{"compound": "hydroxylated monoclinic HfO2(-111), with 2.3 terminal OH and 2.3 bridging OH per nm²", "system": "C atom (bonded to H and 3 F) of intact adsorbed CHF3, coverage 0.76 per nm²", "method": "PBEsol ΔSCF on r2SCAN+rVV10 geometries", "remark": "not checked against measurements; less sure, as electrons probably drifted into a level that the hole pulls down", "core-level C 1s binding-energy shift (relative to C bonded to H and 3 F in gaseous CHF3) [eV]": -1.49}